formula, symmetry, case, method, remark, result
Co3NiSi8, Pmmm, "+4.5% uniaxial strain along [100], other dimensions held", GGA-PBE, -, "density of states within about 0.4 eV of the Fermi level 0.306 states/eV per atom; uniaxial stress, positive in tension 11.52 GPa"
hexagonal HfW3C2, #194, "under biaxial strain of +2% in the (0001) plane, other dimensions fixed", LAK, -, density of states within about 0.4 eV of the Fermi level 0.703 states/eV per atom
TiV4Si3, I4/mcm, -3% biaxial strain in the (001) plane, DFT-LDA, "doubtful: the average over energy may be far from the value at the Fermi level itself, and can even change the other way", density of states within about 0.4 eV of the Fermi level 0.869 states/eV per atom
Fe6Co6PtNi, P4mm, at 4 GPa, GGA-PBE, -, density of states within about 0.4 eV of the Fermi level 0.853 states/eV per atom; spin polarisation near the Fermi level -58.91 %; largest spin moment on one atom 2.776 μB
ScRe6Ge6, P6/mmm, -, r2SCAN meta-GGA, -, density of states within about 0.4 eV of the Fermi level 0.720 states/eV per atom
hexagonal Y5Sb3, #193, -, DFT-LDA, -, density of states within about 0.4 eV of the Fermi level 0.768 states/eV per atom
RhCoAs, Pnma, +2.4% uniaxial strain along [010], GGA-PBE, -, "density of states within about 0.4 eV of the Fermi level 0.833 states/eV per atom; spin polarisation near the Fermi level -23.15 %; largest spin moment on one atom 0.373 μB; energy relative to the unstrained cell 3.924 meV/atom; uniaxial stress, positive in tension 4.072 GPa"
tetragonal InMn2AlSn2, #99, FM, GGA-PBE, -, density of states within about 0.4 eV of the Fermi level 0.613 states/eV per atom; spin polarisation near the Fermi level -18.48 %; largest spin moment on one atom 2.897 μB
trigonal Zr2CN, #164, -, GGA-PBEsol, -, density of states within about 0.4 eV of the Fermi level 0.235 states/eV per atom
tetragonal ordered Sn0.25Ge0.75, #122, -, GGA-PBE, -, density of states within about 0.4 eV of the Fermi level 0.060 states/eV per atom; energy relative to the P-4m2 order -15.54 meV/atom
cubic CsCr2O6, #227, same cell size and shape as CsMo2O6, DFT-LDA, -, density of states within about 0.4 eV of the Fermi level 0.500 states/eV per atom; spin polarisation near the Fermi level 52.32 %; largest spin moment on one atom 0.467 μB
orthorhombic Sr2Cu3InO7, #47, uniaxially strained by +2% along [001], GGA-PBE, -, "density of states within about 0.4 eV of the Fermi level 0.253 states/eV per atom; energy relative to the unstrained cell 1.974 meV/atom; uniaxial stress, positive in tension 2.495 GPa"
monoclinic NbW3S4Se4, #6, uniaxially strained by -1.5% along [010], PBE+D3(BJ), -, "density of states within about 0.4 eV of the Fermi level 0.261 states/eV per atom; energy relative to the unstrained cell 2.802 meV/atom; uniaxial stress, positive in tension -3.085 GPa"
monoclinic SnSi4C, #8, -, GGA-PBEsol, doubtful, density of states within about 0.4 eV of the Fermi level 0.125 states/eV per atom
Sn5CdO6, Pmm2, -, PBE+D3(BJ), doubtful, density of states within about 0.4 eV of the Fermi level 0.128 states/eV per atom
NbPt3S6Se2, P2/m, -, DFT-LDA, doubtful, density of states within about 0.4 eV of the Fermi level 0.368 states/eV per atom
trigonal TiTa7Al2C6, #156, "under biaxial strain of -1.5% in the (0001) plane, other dimensions fixed", r²SCAN+rVV10, -, density of states within about 0.4 eV of the Fermi level 0.241 states/eV per atom
orthorhombic NbWV2O8, #44, -, r2SCAN meta-GGA, -, density of states within about 0.4 eV of the Fermi level 0.275 states/eV per atom; spin polarisation near the Fermi level 70.98 %; largest spin moment on one atom 1.886 μB
orthorhombic VTe, #63, same cell size and shape as VSe, GGA-PBEsol, -, density of states within about 0.4 eV of the Fermi level 0.875 states/eV per atom; largest spin moment on one atom 1.407 μB
NiO, -, "sheet, on the lattice of CuO", GGA-PBE, -, density of states within about 0.4 eV of the Fermi level 0.833 states/eV per atom; spin polarisation near the Fermi level -45.79 %; largest spin moment on one atom 0.923 μB
Ni4SiGe3, Pmn21, -3% uniaxial strain along [001], GGA-PBEsol, -, "density of states within about 0.4 eV of the Fermi level 0.281 states/eV per atom; uniaxial stress, positive in tension -3.992 GPa"
ZrTiTaN3, P3m1, -, GGA-PBE, -, density of states within about 0.4 eV of the Fermi level 0.398 states/eV per atom
TlBi, P4/mmm, -, PBE+D3(BJ), -, density of states within about 0.4 eV of the Fermi level 0.505 states/eV per atom; highest zone-centre vibration of the computed cell 73.72 cm⁻¹
TiPdNi2Si8, Cmmm, -, WC, -, density of states within about 0.4 eV of the Fermi level 0.427 states/eV per atom
tetragonal MoFe2Al, #139, biaxially strained by +2.25% in the (001) plane, DFT-LDA, -, density of states within about 0.4 eV of the Fermi level 0.777 states/eV per atom; largest spin moment on one atom 0.902 μB
gamma′-Fe4C, Pm-3m, no spin, GGA-PBEsol, -, density of states within about 0.4 eV of the Fermi level 2.016 states/eV per atom
skutterudite LaOs4Sb12, -, external pressure of 6 GPa, DFT-LDA, doubtful, density of states within about 0.4 eV of the Fermi level 0.311 states/eV per atom
rhombohedral TiNb5N6, #155, -, PW91, -, density of states within about 0.4 eV of the Fermi level 0.304 states/eV per atom
MnNiS2, Fd-3m, -, DFT-LDA, -, density of states within about 0.4 eV of the Fermi level 0.750 states/eV per atom; spin polarisation near the Fermi level -11.37 %; largest spin moment on one atom 3.063 μB; energy relative to the R-3m order 2.038 meV/atom
monoclinic ordered Ta0.25Nb0.75Se2, #10, -, DFT-LDA, -, density of states within about 0.4 eV of the Fermi level 0.655 states/eV per atom
NiIn2S4, Fd-3m, -, GGA-PBEsol, -, density of states within about 0.4 eV of the Fermi level 0.663 states/eV per atom; spin polarisation near the Fermi level -26.07 %; shear modulus (Hill average) 26.05 GPa; Young's modulus (Hill average) 69.30 GPa; elastic constant C11 93.21 GPa; elastic constant C12 55.50 GPa
cubic LiAg2Sn, #221, -, DFT-LDA, doubtful, density of states within about 0.4 eV of the Fermi level 0.222 states/eV per atom